{"compound": "In2Ga3Sb5", "space_group": "F222", "system": "substitutional Sn impurity at the Sb site (next to 4 Ga and 2 Sb), 1 of 15 replaced", "method": "GGA-PBEsol", "density of electronic states g(E) within roughly 0.4 eV on either side of the Fermi level [states/eV per atom]": 0.407}
{"compound": "MoSi2", "space_group": "Pnma", "system": "(001) surface, 8.4 Å film", "method": "r2SCAN meta-GGA", "calculated band-gap energy [eV]": 0.00}